DFT results

## KCoO2 (potassium cobalt oxide) [I-42d, No. 122]
r2SCAN+rVV10 results
maximum atomic magnetic moment μ_max: 2.53 μ_B
μ_0M_s: 0.00 T
min(E_non-FM) − E_FM: -327 meV per magnetic atom

## K2FeO3 (potassium iron oxide) [C2/c, No. 15]
r2SCAN+U results
maximum atomic magnetic moment μ_max: 3.12 μ_B
μ_0M_s: 0.00 T
min(E_non-FM) − E_FM: -62 meV per magnetic atom